We ran r2SCAN meta-GGA on Pd diffusion along the coincidence-site-lattice interface between Cu(111) and β-Si3N4(0001) (matched at 9:1 surface cells, rotated by 0°, Si3N4 strained by -0.3% and -0.3%) (remark: this method missed its lab check; an idealized interface) and found that its relative energy of substitutional Pd, referenced to the most stable Pd state there is 0.00 eV, its energy of substitutional Pd paired with an Cu-site vacancy, relative to the lowest-energy Pd state there is 0.72 eV and its energy of interstitial or interstitialcy Pd above the most favourable Pd configuration there is 0.46 eV.
We ran RPBE on grain boundary diffusion of Pd along the Σ3(111)[1-10] symmetric tilt boundary of fcc Cu (remark: the same calculation in r2SCAN missed its lab check) and found that its relative energy of substitutional Pd, referenced to the most stable Pd state there is 0.00 eV and its energy of substitutional Pd paired with an Cu-site vacancy, relative to the lowest-energy Pd state there is 0.98 eV.